First-principles data

WC gives a sheet of 1T-TaS2 (P-3m1) (3 layers) a mean density of states in a window of roughly ±0.2 eV centred on EF of 0.487 states/eV per atom.

DFT-r2SCAN predicts that a (110) film of IrAl (about 11 Å thick, with Zr for the outermost Al) has a mean density of states in a window of roughly ±0.2 eV centred on EF of 0.463 states/eV per atom.

DFT-r2SCAN gives the (110) surface of Ru2CoNi (Pmmm) (4.2 Å film) a mean density of states in a window of roughly ±0.2 eV centred on EF of 1.189 states/eV per atom, a degree of spin polarisation around EF of -0.53 % and a largest on-site spin moment of 1.879 μB.

PBE+D3(BJ) gives a 2D form of HgPBr (Cm, no. 8) (2 layers) a mean density of states in a window of roughly ±0.2 eV centred on EF of 0.159 states/eV per atom.

DFT-PBEsol predicts that the (100) surface of Ni2GaAs (Pmn21, no. 31) (6.9 Å film) has a mean density of states in a window of roughly ±0.2 eV centred on EF of 0.509 states/eV per atom.

revPBE gives the (111) surface of face-centered cubic Ru (6.5 Å film) a mean density of states in a window of roughly ±0.2 eV centred on EF of 0.946 states/eV per atom.

PBE+D3 predicts that the (100) surface of CrB-type SrSi (9.6 Å film) has a mean density of states in a window of roughly ±0.2 eV centred on EF of 0.626 states/eV per atom.

DFT-r2SCAN gives the (100) surface of AgCoAl (I4mm, no. 107) (4.3 Å film) a mean density of states in a window of roughly ±0.2 eV centred on EF of 1.134 states/eV per atom.

optB88-vdW predicts that the (100) surface of SnSb (I-4m2, no. 119) (6.1 Å film) has a mean density of states in a window of roughly ±0.2 eV centred on EF of 0.528 states/eV per atom.

DFT-PBEsol predicts that the (001) surface of Ta2WSi6 (C222, no. 21) (6.5 Å film) has a mean density of states in a window of roughly ±0.2 eV centred on EF of 0.782 states/eV per atom.

r2SCAN+rVV10 gives the (110) surface of B2 ScAg (Pm-3m, no. 221) (12.2 Å film) a mean density of states in a window of roughly ±0.2 eV centred on EF of 0.900 states/eV per atom.

DFT-r2SCAN gives a (100) film of Mo2SiGe (about 10 Å thick, with W for the outermost Mo) a mean density of states in a window of roughly ±0.2 eV centred on EF of 0.648 states/eV per atom.

DFT-PBE predicts that Pd2GeSi (Pmn21, no. 31) has a mean density of states in a window of roughly ±0.2 eV centred on EF of 0.285 states/eV per atom.

DFT-PBE predicts that the (001) surface of TaW2 (Fmmm, no. 69) (20.2 Å film) has a mean density of states in a window of roughly ±0.2 eV centred on EF of 0.548 states/eV per atom.

DFT-PBEsol gives the (110) surface of gamma''-FeN (7.4 Å film) (remark: doubtful) a mean density of states in a window of roughly ±0.2 eV centred on EF of 0.551 states/eV per atom.

DFT-PBE predicts that the (100) surface of NbPSe (Immm, no. 71) (5.1 Å film) has a mean density of states in a window of roughly ±0.2 eV centred on EF of 0.681 states/eV per atom.

revPBE predicts that a thin (101)-oriented layer of TiH2 (about 8 Å thick, with O for the outermost H) (remark: doubtful) has a mean density of states in a window of roughly ±0.2 eV centred on EF of 0.329 states/eV per atom.

DFT-PBE gives the (100) surface of Ba4BiSb (I4mm, no. 107) (5.3 Å film) (remark: doubtful) a mean density of states in a window of roughly ±0.2 eV centred on EF of 1.128 states/eV per atom.

DFT-r2SCAN gives TaMoC2 (Imm2, no. 44) a mean density of states in a window of roughly ±0.2 eV centred on EF of 0.569 states/eV per atom and an average vF of 3.405 10⁵ m/s.

WC gives KNi2Se2 (I4/mmm) a mean density of states in a window of roughly ±0.2 eV centred on EF of 1.190 states/eV per atom.

DFT-PBEsol predicts that the (110) surface of BaCa (Pm-3m, no. 221) (19.6 Å film) has a mean density of states in a window of roughly ±0.2 eV centred on EF of 1.672 states/eV per atom.

DFT-PBEsol gives BaPtSb (P-6m2, no. 187) a mean density of states in a window of roughly ±0.2 eV centred on EF of 0.660 states/eV per atom.

DFT (LDA) predicts that the (11-20) surface of SiTiN2 (R-3m, no. 166) (4.2 Å film) has a mean density of states in a window of roughly ±0.2 eV centred on EF of 0.546 states/eV per atom.

DFT-PBEsol gives Ge3C (P3m1) a mean density of states in a window of roughly ±0.2 eV centred on EF of 0.212 states/eV per atom and an average vF of 4.780 10⁵ m/s.

DFT-PBE predicts that RuIr (P-3m1, no. 164) has a mean density of states in a window of roughly ±0.2 eV centred on EF of 0.854 states/eV per atom.

DFT-PBEsol predicts that a (110) film of Mo (about 9 Å thick, with Fe for the outermost Mo) has a mean density of states in a window of roughly ±0.2 eV centred on EF of 1.047 states/eV per atom, a degree of spin polarisation around EF of -22.32 % and a largest on-site spin moment of 2.606 μB.

DFT (LDA) gives a 2D form of 3R-NbSe2 (2 layers) a mean density of states in a window of roughly ±0.2 eV centred on EF of 0.854 states/eV per atom.

DFT-r2SCAN gives the (100) surface of WTaO4 (P-421m) (5.0 Å film) a mean density of states in a window of roughly ±0.2 eV centred on EF of 0.389 states/eV per atom.

rVV10 gives a thin (001)-oriented layer of PdGe (about 10 Å thick, with Al for the outermost Ge) (remark: doubtful) a mean density of states in a window of roughly ±0.2 eV centred on EF of 0.287 states/eV per atom.

DFT-PBEsol gives the (11-20) surface of WC-type MoN (7.1 Å film) a mean density of states in a window of roughly ±0.2 eV centred on EF of 0.703 states/eV per atom.

DFT (LDA) gives a sheet of Bi3Se4 (R-3m) (1 layer) a mean density of states in a window of roughly ±0.2 eV centred on EF of 0.318 states/eV per atom.

DFT-PBE gives a (101) film of BaMn2P2 (about 11 Å thick) a mean density of states in a window of roughly ±0.2 eV centred on EF of 0.677 states/eV per atom, a degree of spin polarisation around EF of -37.75 % and a largest on-site spin moment of 2.807 μB.